Within PBEsol+DMFT, Ta3NbC2 (space group Pm) is found to have a largest persistent d-electron local moment in the paramagnet of 0.044 μB, a largest instantaneous d-shell magnetic moment of 1.679 μB and a quasiparticle mass enhancement factor m*/m_b of 1.023.